Calculated properties

We ran r2SCAN meta-GGA on TaV2C2 [R-3m] (+0.8% biaxial strain in the (11-20) plane) and found that its c-axis lattice parameter is 21.21 angstrom, its density ρ is 9.073 g cm⁻³, its average nearest-neighbor distance is 2.067 angstrom, its shortest V–neighbor distance in the first coordination shell is 2.027 angstrom, its longest V–neighbour distance in the first coordination sphere is 2.039 angstrom and its out-of-plane strain ε⊥ for the (112̄0) orientation is -0.419 %.
We ran DFT (PBEsol) on BaMgCo₅P₂ [#123] (remark: doubtful) and found that its c-axis lattice parameter is 8.967 angstrom.
We ran r2SCAN meta-GGA on Li₇NbO₆ [#146] (+2% biaxial strain parallel to (112̄0)) and found that its c-axis lattice parameter is 14.85 angstrom, its density ρ is 3.013 g cm⁻³, its average nearest-neighbor distance is 1.921 angstrom, its shortest O–neighbor distance in the first coordination shell is 1.849 angstrom, its longest O–neighbour distance in the first coordination sphere is 2.107 angstrom and its out-of-plane strain ε⊥ for the (112̄0) orientation is -1.429 %.
When Ni2CuIn5 [Imm2] (at 12 GPa) is calculated with r2SCAN meta-GGA, the c-axis lattice parameter is 22.12 angstrom, the density ρ is 9.114 g cm⁻³, the average nearest-neighbor distance is 2.617 angstrom, the shortest In–neighbor distance in the first coordination shell is 2.563 angstrom, the longest In–neighbour distance in the first coordination sphere is 3.095 angstrom and the relative change in volume ΔV/V0 is -12.77 %.
We ran r2SCAN meta-GGA on Mg₃TaO₄ [#65] (remark: doubtful: the cells may be in different spin or electronic states, so their differences needn't come from the stated change) and found that its c-axis lattice parameter is 2.885 angstrom.
We ran r2SCAN meta-GGA on La₃YIn₄ [#123] (ε_[100] = +4.5%, uniaxial) and found that its c-axis lattice parameter is 15.47 angstrom, its density ρ is 6.703 g cm⁻³, its average nearest-neighbor distance is 3.362 angstrom, its shortest In–neighbor distance in the first coordination shell is 3.262 angstrom, its longest In–neighbour distance in the first coordination sphere is 4.056 angstrom and its mean ε_trans is -2.052 %.
When RbLiSe [#129] (ε_[100] = -2.4%, uniaxial) is calculated with DFT (PBEsol), the c-axis lattice parameter is 7.510 angstrom, the density ρ is 3.722 g cm⁻³, the average nearest-neighbor distance is 2.872 angstrom, the shortest Rb–neighbor distance in the first coordination shell is 3.394 angstrom, the longest Rb–neighbour distance in the first coordination sphere is 3.991 angstrom and the mean ε_trans is 0.622 %.
We ran r²SCAN+D3(BJ) on VNbO₅ [#129] (ε_[100] = +1.5%, uniaxial) and found that its c-axis lattice parameter is 3.959 angstrom, its density ρ is 4.062 g cm⁻³, its average nearest-neighbor distance is 1.780 angstrom, its shortest V–neighbor distance in the first coordination shell is 1.610 angstrom, its longest V–neighbour distance in the first coordination sphere is 1.610 angstrom and its mean ε_trans is -0.807 %.